Simulation summary

isolated neutral Ar–I diatomic system, lowest-lying state found, central collision (b = 0), energy in the centre-of-mass frame / scalar-relativistic Hartree-Fock (remark: not checked against measurements) / distance of closest approach (at 1000 eV) 0.602 Å / distance of closest approach (at 3000 eV) 0.4054 Å
methyl-terminated amorphous SiO2 with residual OH (2.8 Si-CH3 and 1.4 OH per nm²), a model of SiOCH, (1,3-cyclohexadiene)(p-cymene)ruthenium adsorbed on a full inhibitor layer of (dimethylamino)trimethylsilane (bound by SiMe3(NMe2) + H* → SiC3H9* + C2H7N; 0.7 per nm²), 10 Pa gas pressure, 1.45 nm² cell / transition-state theory on r2SCAN+rVV10 (remark: not checked against measurements; one patch of a glass that a learned potential made; the slab may have a lower form; with estimated vibrations) / log10 of the equilibrium fractional coverage by the intact molecule, ignoring reactions (250 °C) -8.1
2×1-reconstructed Ge(001), otherwise Cl-terminated, reaction H* + H* → H2(g) (recombinative desorption) at the two atoms of one dimer (Ge-H and Sn-H), surface cell area 2.56 nm² / HSE06-D3(BJ)//r2SCAN+rVV10 with a ωB97M-V cluster correction (remark: not checked against measurements; the surface rearranged as it relaxed) / reaction energy (to the separated products) 1.11 eV / reaction energy (to the adsorbed products, before desorption) 0.92 eV / desorption energy of the gaseous product 0.18 eV
the gas-phase reaction TaI4 → TaI3 + I / a collision-limit estimate on PBE0-D3(BJ) with Lindemann falloff (remark: not checked against measurements) / log10 of an upper bound on the rate constant in s⁻¹ (300 °C, in 100 Pa of N2) -11.2
(2×1)-reconstructed Si(100) carrying one H on every dimer atom, etch step H(g) → H (on its neighbour Si), with the surface's Si-Si parted (the first reaction of H• near the Ge-Si back bond of (*Si)2(*SiH)GeH; Ge in place of the reacting Si atom), surface unit cell of 1.18 nm² / r2SCAN+rVV10 / zero-point correction to the reaction energy (from the separated reactants to the product) 0.18 eV
amorphous indium gallium zinc oxide with an atomic ratio of In:Ga:Zn = 5:1:6, In atom (bonded to 5 O; to 6 O without the defect; 3.25 Å from the defect) at interstitial H (charge -1; as H on metal; nearest metals In at 1.9 Å, In at 1.9 Å, In at 2.8 Å, Zn at 3.0 Å and Zn at 3.2 Å) / r2SCAN (remark: not checked against measurements; a learned potential made the glass; usually not the lowest form at this charge; without the cell's charged background, about 0.2 eV higher per unit of positive charge; with the core hole its sign may differ) / initial-state In 1s binding-energy shift (relative to its element's mean in the defect-free film) 0.39 eV / initial-state In 1s binding-energy shift (relative to the same atom without the defect) 0.32 eV
precursor complex in the gas-phase ligand metathesis of ZrCl4 with SiH(CH3)3 giving ZrHCl3 and SiCl(CH3)3, in the singlet electronic state / PBE0-D3(BJ)//ωB97X-D3(BJ) (remark: not checked against measurements) / enthalpy at 298 K relative to the separated reactants -33.1 kJ/mol
180° domain wall of (010) orientation in ZrO2 in its polar orthorhombic Pca2_1 structure, with the tetragonal pattern reversed and the polar layers shifted by half a cell, strained across the polar axis by 0% along a and +1.5% along b / r2SCAN+rVV10 / mean bond length of Zr (inside a domain) 2.167 Å / mean bond length of Zr (at the wall) 2.167 Å / mean bond length of Zr (at the moving wall's transition state) 2.201 Å